Task: estimate the r²SCAN+D3(BJ) result for C3 I3 N3 (R-3c, rhombohedral) (under 1.5 GPa pressure).
Answer: average electron effective mass 1.05 mₑ

Q: What does TPSS give for Hf2 O6 Pb1 Sr1 (Pmma, orthorhombic) (Pmma ordered phase, 67% dissimilar pairs) (remark: doubtful)?
A: The average electron effective mass is 0.81 mₑ.

Task: estimate the MVS result for Hg1 K2 Si1 Te4 (I-42m, tetragonal).
Answer: average electron effective mass 0.38 mₑ

Q: What does MS2 give for ordered W0.25Mo0.75S0.5Te1.5 (Imm2, orthorhombic) (+0.5% (010) biaxial strain)?
A: The average electron effective mass is 0.59 mₑ.

Q: What does r²SCAN+D4 give for Be1 O2 (Pa-3, cubic)?
A: The average electron effective mass is 1.74 mₑ.

Task: estimate the HSE06 result for TiGeO4 (I41/amd) (on the lattice of ZrGeO4).
Answer: average electron effective mass 2.62 mₑ

Task: estimate the r²SCAN+D4 result for paraelectric thiourea (CH4N2S) (under 6 GPa pressure).
Answer: average electron effective mass 1.18 mₑ

Task: estimate the LDA result for ordered In0.25Ga0.5Al0.25Sb (I-4, tetragonal).
Answer: average electron effective mass 0.03 mₑ

Q: What does HSE06 give for Mn2 O7 V2 (C2/c, monoclinic) (remark: doubtful)?
A: The average electron effective mass is 2.38 mₑ.

Task: estimate the HSE06 result for ordered LiSr0.5Ca0.5MgSiN3 (C2, monoclinic).
Answer: average electron effective mass 0.39 mₑ

Q: What does r2SCAN give for Ag1 B1 C4 N3 P1 (R3m, rhombohedral)?
A: The average electron effective mass is 3.06 mₑ.

Q: What does WC give for Pb2ZnMoO6 (I4/m)?
A: The average electron effective mass is 1.23 mₑ.

Task: estimate the r2SCAN result for Al5 As4 In1 P2 (P3m1, trigonal) (-0.5% (0001) biaxial strain).
Answer: average electron effective mass 0.34 mₑ

Task: estimate the PBEsol+D3 result for Rb2CaMgSb2 (P-4m2) (+1% uniaxial strain along [001], other dimensions held).
Answer: average electron effective mass 0.14 mₑ

Q: What does MS1 give for Cu1 F6 K1 (R-3, rhombohedral) (remark: doubtful)?
A: The average electron effective mass is 6.09 mₑ.

Task: estimate the HSE06 result for SrCF (C2/m) (-4.5% biaxial strain in the (001) plane, other dimensions held).
Answer: average electron effective mass 0.78 mₑ

Q: What does HSE06+D3(BJ) give for C4H10N2O4 (Pccn, orthorhombic) (-2% (010) biaxial strain)?
A: The average electron effective mass is 3.04 mₑ.

Q: What does r2SCAN give for Ca2 N3 Nb1 (C2/c, monoclinic) (remark: doubtful)?
A: The average electron effective mass is 1.08 mₑ.

Q: What does PBEsol give for Li2HgSiSe4 (Pmn21)?
A: The average electron effective mass is 0.19 mₑ.

Q: What does r²SCAN+rVV10 give for C5FeO5 (C2/c) (+2.4% biaxial strain in the (100) plane, other dimensions held)?
A: The average electron effective mass is 3.96 mₑ.

Q: What does r²SCAN+rVV10 give for Cd2NiC10N4O8H14Cl4 (P-1) (remark: doubtful)?
A: The average electron effective mass is 5.25 mₑ.

Q: What does SCAN+rVV10 give for Ba4CdO5 (I4/m)?
A: The average electron effective mass is 0.42 mₑ.

Task: estimate the optPBE-vdW result for Pb2ScBiO6 (R-3).
Answer: average electron effective mass 0.55 mₑ

Task: estimate the r2SCAN result for Al1 B2 Ga2 P5 (R3m, rhombohedral) (-2% uniaxial deformation along [0001]) (remark: doubtful).
Answer: average electron effective mass 0.43 mₑ

Q: What does r2SCAN give for ordered Cd0.75Mg0.25S0.5Te0.5 (Pm, monoclinic)?
A: The average electron effective mass is 0.15 mₑ.

Q: What does HSE06+D3(BJ) give for C17H22B10 (P-1) (remark: doubtful: the cell isn't fully relaxed)?
A: The average electron effective mass is 5.38 mₑ.

Task: estimate the HLE17 result for KAlSe2 (I4/mcm) (-2.4% biaxial strain in the (001) plane) (remark: doubtful).
Answer: average electron effective mass 0.30 mₑ

Task: estimate the r²SCAN+rVV10 result for C16H8F6O6S2 (P-1, triclinic) (under 1.5 GPa pressure) (remark: doubtful).
Answer: average electron effective mass 2.60 mₑ

Q: What does rVV10 give for InBi3STe5 (Cm)?
A: The average electron effective mass is 0.15 mₑ.

Task: estimate the BEEF-vdW result for powellite (CaMoO4) ((100) in-plane biaxial strain of +1.6%, no out-of-plane cell relaxation).
Answer: average electron effective mass 2.50 mₑ

Q: What does HSE06 give for paraelectric BaAl2O4 (+2.4% uniaxial deformation along [0001])?
A: The average electron effective mass is 0.44 mₑ.

Task: estimate the r2SCAN result for Co1 Y1 Zn4 (F-43m, cubic) (under 7.5 GPa pressure).
Answer: average electron effective mass 0.72 mₑ